First-principles data

| Formula | Space group | System | Method | Result |
|---|---|---|---|---|
| Li3Se4 | P1 | - | Meep, on r²SCAN+rVV10 with the gap of HSE06 | extinction ratio of the wire grid at 193 nm 34.0 dB; wire-grid polarizer transmittance at 193 nm 29 % |
| TiGeVO6 | P-421m | - | Meep, on r²SCAN+U with the gap of HSE06 | extinction ratio of the wire grid at 193 nm 56.1 dB |
| antiperovskite Mg3PN | - | - | Meep, on r²SCAN with the gap of HSE06 | extinction ratio of the wire grid at 193 nm 25.4 dB; wire-grid polarizer transmittance at 193 nm 33 % |
| MgHfN2 | R-3m | - | Meep, on r²SCAN with the gap of HSE06 | extinction ratio of the wire grid at 193 nm 25.4 dB; wire-grid polarizer transmittance at 193 nm 33 % |
| Pb10Hf3Sn7O30 | R3 | gap: HSE06, wavelength: 193, period: 100, width: 27, height: 150 | Meep, on r²SCAN+rVV10 with the gap of HSE06 | extinction ratio of the wire grid at 193 nm 41.5 dB; wire-grid polarizer transmittance at 193 nm 35 % |
| Ba4CaTiNb2O12 | P63mc | - | Meep, on r²SCAN with the gap of HSE06 | extinction ratio of the wire grid at 193 nm 31.0 dB; wire-grid polarizer transmittance at 193 nm 27 % |
| GaAlN2 | Pna21 | - | Meep, on r²SCAN with the gap of HSE06 | extinction ratio of the wire grid at 193 nm 8.7 dB; wire-grid polarizer transmittance at 193 nm 46 % |
| BiSb3O6 | P21 | - | Meep, on r²SCAN+rVV10 with the gap of HSE06 | extinction ratio of the wire grid at 193 nm 38.3 dB; wire-grid polarizer transmittance at 193 nm 26 % |
| CaAl2C2 | I4/mmm | - | Meep, on r²SCAN with the gap of HSE06 | extinction ratio of the wire grid at 193 nm 26.3 dB; wire-grid polarizer transmittance at 193 nm 31 % |
| BaBi2O4 | P-1 | - | Meep, on r²SCAN+rVV10 with the gap of HSE06 | extinction ratio of the wire grid at 193 nm 42.4 dB; wire-grid polarizer transmittance at 193 nm 27 % |
| Cs4Dy3BiS8 | R-3m | - | Meep, on r²SCAN with the gap of HSE06 | extinction ratio of the wire grid at 193 nm 35.6 dB; wire-grid polarizer transmittance at 193 nm 29 % |
| Ac2HPO2 | Cmcm | - | Meep, on r²SCAN+D4 with the gap of HSE06 | extinction ratio of the wire grid at 193 nm 36.7 dB; wire-grid polarizer transmittance at 193 nm 24 % |